First-principles data

* HF<sub>2</sub>⁻-mediated Ge–O bond scission in the GeO<sub>2</sub> model cluster Ge(OH)<sub>3</sub>-OGe(OH)<sub>3</sub> in water, etchant at 1 mol/L, no additional explicit waters, associative path: PBE0-D3(BJ)/SMD//B3LYP-D4 (remark: this method missed its lab check; the change with temperature is unreliable; the vibrations don't confirm a saddle; with so few waters the barrier may be far off) log10 of the Eyring rate per bond in s⁻¹ (80 °C, 1 mol/L of etchant) 7.6
* monoclinic HfO2 [P21/c], Sr on Hf's site next to interstitial Cu, charge +2, spin 1/2, about C1 symmetry, nucleus: Sr with 7 O at 2.28 to 2.53 Å, part of the defect, 2.37 Å from the atom with the most spin: r2SCAN on HSE06 geometries (remark: the isotropic part lacks core polarization) isotropic ⁸⁷Sr hyperfine coupling a -22.6 MHz, axial ⁸⁷Sr hyperfine coupling b (A∥ = a + 2b) -5.91 MHz
* reaction Zr(Cp)* → Zr* + (Cp)* on Al-terminated D023-ZrAl3(110): harmonic transition-state theory on RPBE//rev-vdW-DF2 log10 of the forward rate constant in s⁻¹ (200 °C) -13.9, log10 of the forward rate constant in s⁻¹ (300 °C) -9.2, log10 of the forward rate constant in s⁻¹ (400 °C) -5.9, log10 of the backward rate constant in s⁻¹ (300 °C, per site at unit coverages) 8.3
* bare Mo(110) surface, band of the symmetric N-C stretch of CH3 bonded to N (one mode per cell) at the reacting site before the step NMe2* → NMe* + CH3* (earlier: NMe2 is adsorbed alone), cell covering 1.1 square nanometres: GGA-PBEsol mean length of the stretching bonds 1.464 Å
* beta-gallium(III) oxide, point defect Se<sub>O</sub>, charge +1, spin 1/2, on the O site with 3 Ga at a mean 1.91 Å, about C1 symmetry, nucleus: Ga with 4 O at 1.82 to 1.88 Å, 2.99 Å from the atom with the most spin: PBEsol on HSE06 geometries (remark: this charge is never the stable one) quadrupole coupling eQVzz/h of ⁶⁹Ga 16.7 MHz, net spin on the atom (in its Voronoi cell) 0.001 electrons
* chlorinated α-Al<sub>2</sub>O<sub>3</sub>(0001) slab with a terminal Cl density of 5.1 nm⁻² and a bridging OH density of 5.1 nm⁻², surface Al atom (bonded to 3 O and Cl, and to N of the adsorbate; 1.9 Å below the adsorbate-free surface's top heavy atom) beside the adsorbed product of the step O-H* + SiH2(NEt2)2 → O-SiH2(NEt2)* + HNEt2, adsorption density 0.73 nm⁻²: r2SCAN on r2SCAN+rVV10 geometries (remark: the product may have lower forms) Bader charge of Al (ground state) 2.47 e, Bader charge of Al (with the core hole, counting its charge) 2.79 e
* gaseous GeFI3, name: fluorotriiodogermane: binary-encounter-Bethe (BEB) theory on G0W0 levels//ωB97X-D3(BJ) (remark: this method missed its lab check) peak total electron-impact ionization cross section 19.6 Å²
* amorphous ternary oxide containing indium and zinc in a mole ratio of 2 to 1, In atom (bonded to 5 O at 2.11 to 2.17 Å), no defects, quench #7: LAK on r2SCAN geometries (remark: such values missed their lab check, which had only other elements; a learned potential made the glass) quadrupole coupling C_Q of ¹¹⁵In 179 MHz
* bare Ge(100), with buckled dimers (p(2×2)), S atom (bonded to H and C, and to Ge of the surface) of intact adsorbed MeSH, coverage 0.78 per nm²: HSE06 ΔSCF on r2SCAN+rVV10 geometries (remark: its lab check passed, but had no case like this; less sure, as electrons probably drifted into a level that the hole pulls down) core-level S 2p3/2 binding energy (from the vacuum level of the adsorbate-free surface, calibrated to one measured line) 169.08 eV
* gaseous CoFCl(tmeda), name: chlorofluoro(tetramethylethylenediamine)cobalt: ωB97X-D3(BJ) largest Cl-Co-N angle 109 degrees, smallest F-Co-N angle 102 degrees, largest F-Co-N angle 104 degrees, N-Co-N angle 87 degrees
* amorphous ternary oxide containing indium and zinc in a mole ratio of 1 to 2, O atom (bonded to 3 In and 1 Zn; 3.18 Å from the defect) at an O vacancy with one H 4.2 Å away (charge -1; as H on metal; the missing O was bonded to 2 In and 2 Zn; the metals nearest to the vacant site are In at 1.6 Å, Zn at 2.0 Å, Zn at 2.5 Å, In at 3.1 Å and Zn at 3.3 Å): r²SCAN (remark: not checked against measurements; a learned potential made the glass; it may ionize in a larger cell; metals trap two of the electrons, and in HSE06 such forms are almost never as stable as charge +1; without the cell's charged background, about 0.2 eV higher per unit of positive charge; with the core hole its sign may differ) initial-state O 1s binding-energy shift (relative to its element's mean in the defect-free film) -0.08 eV, initial-state O 1s binding-energy shift (relative to the same atom without the defect) -0.07 eV
* α-AlF3(01-12) with one added AlF3 unit, reaction Al(NH2)* + 2 F* → AlF2(NH2)(g) at the added Al atom (originally bonded to 5 F), 1.92 nm² cell: RPBE//r2SCAN+rVV10 (remark: not checked against measurements) desorption energy of the etch product 2.26 eV